DFT results

Formula; Symmetry; Case; Theory; Remark; Result
chalcopyrite In0.5Al0.5As; -; -; r2SCAN+rVV10; -; "S11 + S12 at 0 K 10.3 1/TPa; elastic compliance constant s13 at T = 0 K -5.42 1/TPa; elastic compliance constant s33 at T = 0 K 15.7 1/TPa"
LaAg2BiS4; P2/m; electrons; HSE06+SOC; -; "Seebeck coefficient S at T = 300 K and doping concentration 1e+18 cm⁻³ -454 uV/K; Seebeck coefficient S at T = 300 K and doping concentration 1e+19 cm⁻³ -261 uV/K; Seebeck coefficient S at T = 300 K and doping concentration 1e+20 cm⁻³ -110 uV/K; Seebeck coefficient S at T = 300 K and doping concentration 1e+21 cm⁻³ -21 uV/K"
Ba2NdAlO5; P2_1; -; DFT (r2SCAN); -; "frequency of the highest phonon mode 797 1/cm; zone-center wavenumber ν_LO of the highest longitudinal mode 797 1/cm; mean phonon frequency 291 1/cm; Debye temperature from the mean phonon frequency 558 K; largest phonon band gap 75 1/cm; energy of zero-point lattice vibrations 54.1 meV per atom"
CdCON2H4Cl2; P-1; n-type conduction; HSE06+SOC; -; "Seebeck coefficient S at T = 300 K and doping concentration 1e+18 cm⁻³ -425 uV/K; Seebeck coefficient S at T = 300 K and doping concentration 1e+19 cm⁻³ -233 uV/K; Seebeck coefficient S at T = 300 K and doping concentration 1e+20 cm⁻³ -81 uV/K; Seebeck coefficient S at T = 300 K and doping concentration 1e+21 cm⁻³ -14 uV/K"
Mg2ZnMoO6; R3; -; DFT (r2SCAN); -; "Fröhlich coupling constant α for holes 3.72; h⁺ polaron binding energy 243 meV; mean longitudinal optical phonon energy 64 meV"
Mg2FePtO6; R3; at 600 K; r2SCAN+U; -; "lattice thermal conductivity 4.2 W/(m K); monoisotopic lattice thermal conductivity 4.2 W/(m K); polycrystalline lattice thermal conductivity (100 nm grain size) 3.1 W/(m K); lattice contribution to the thermal diffusivity 1.1 mm²/s; volumetric specific heat at constant volume 3.67 MJ/(m³ K); mode-heat-capacity-weighted average anharmonic linewidth as a percentage of frequency 3.6"
mullite-type Bi2Al4O9; -; -; DFT (r2SCAN); -; "average linear thermal expansion coefficient at 300 K 4.5 ppm/°C; average linear thermal expansion coefficient between 300 and 1000 K 6.1 ppm/°C; mean linear CTE at 300 K (full QHA) 4.6 ppm/°C; thermodynamic Gruneisen parameter (300 K) 0.66; rate of pressure rise with temperature at constant volume at 300 K 1.6 MPa/K; volumetric expansion from zero-point vibrations relative to the static lattice 0.75 % of volume"
Ba3ScRhO6; R-3c; -; DFT (r2SCAN); -; static ε_r 15.1
Ca2MgPtO6; P2_1/c; calculated at 600 K; DFT (r2SCAN); -; "lattice thermal conductivity 2.7 W/(m K); monoisotopic lattice thermal conductivity 2.7 W/(m K); polycrystalline lattice thermal conductivity (100 nm grain size) 2.3 W/(m K); lattice contribution to the thermal diffusivity 0.81 mm²/s; volumetric specific heat at constant volume 3.36 MJ/(m³ K); mode-heat-capacity-weighted average anharmonic linewidth as a percentage of frequency 4.5"
CuAl2AsSe2; I-4m2; -; r2SCAN+SOC; The undoped crystal's own electrons and holes change the coefficient by 10 μV/K or more up to 10¹⁸ per cm³ at 900 K, and the second set's often at heavier doping and lower temperature too. Those values hang on the gap, and on giving electrons and holes the same relaxation time. r2SCAN usually makes a gap too narrow. HSE06 gives these bands a gap of 1.77 eV; "intrinsic electrical conductivity in the a direction divided by the relaxation time at 600 K 0.00012 ×10¹⁸ per Ω m s; intrinsic electrical conductivity in the a direction divided by the relaxation time at 900 K 0.0096 ×10¹⁸ per Ω m s; σ_c/τ (undoped, 600 K) 5.3e-05 ×10¹⁸ per Ω m s; σ_c/τ (undoped, 900 K) 0.0032 ×10¹⁸ per Ω m s"
wurtz-stannite Li2CdGeS4; -; calculated at 600 K; DFT (r2SCAN); -; "lattice thermal conductivity 2.2 W/(m K); monoisotopic lattice thermal conductivity 2.2 W/(m K); polycrystalline lattice thermal conductivity (100 nm grain size) 1.5 W/(m K); lattice contribution to the thermal diffusivity 1.2 mm²/s; volumetric specific heat at constant volume 1.87 MJ/(m³ K); mode-heat-capacity-weighted average anharmonic linewidth as a percentage of frequency 3.9"
CuAlTeSe; I2_12_12_1; hole carriers; HSE06+SOC; -; maximum power factor divided by relaxation time at 300 K with a Seebeck coefficient magnitude of at least 100 μV/K 6.7 ×10¹⁰ W/(m K² s)